triclinic RuIr3Co2 [P-1] was studied in r²SCAN (remark: not the ground state), where its computed E_g equals 0.00 eV.
A (010)-oriented surface of orthorhombic TiSiO4 [Cmmm] (12.6 Å film) was studied in GGA-PBEsol, where its computed E_g equals 1.05 eV.
Within GGA-PBEsol, a (111)-oriented surface of cubic Zr6In2N [Fm-3m] (10.3 Å film) is found to have a computed E_g of 0.00 eV.
Within HSE, a (11-20)-oriented surface of rhombohedral CsAuF6 [R-3m] (8.1 Å film) is found to have a computed E_g of 4.78 eV.
Within HISS, a (101)-oriented surface of tetragonal Ta5W4Zn [P4/mmm] (9.5 Å film) is found to have a computed E_g of 0.00 eV.
A (100)-oriented surface of tetragonal SrCa2Ga2 [I4/mmm] (7.3 Å film) was studied in HSE, where its computed E_g equals 0.00 eV.
Within optB88-vdW, orthorhombic Ti4Pd2SiGe3 [Amm2] is found to have a computed E_g of 0.00 eV.
Within HISS, monoclinic BaCaAuO2Cl [P2/m] is found to have a computed E_g of 4.02 eV.